DFT results

formula	case	theory	remark	result
cleavage of iodine from surface-bound SiI<sub>2</sub>OH, with SiIOH and I both staying adsorbed, on Mo<sub>5</sub>Si<sub>3</sub>(110) terminated by silicon	-	RPBE//rev-vdW-DF2	not checked against measurements	surface reaction energy ΔE, each adsorbate in its own cell -0.91 eV
bare amorphous Al2O3	surface Al atom (bonded to 3 O, and to Cl of the adsorbate; 0.2 Å below the adsorbate-free surface's top heavy atom) beside reacted ZrCl4 (split into Cl3Zr (on Al and O) and Cl (on Al)), coverage 0.90 per nm²	r²SCAN+rVV10	one small patch, and a learned potential made the glass; other products may be lower	smallest bonded Al–O distance 1.67 Å; length of the longest aluminum–oxygen bond 1.78 Å; substrate–adsorbate bond distance d(Al–Cl) 2.30 Å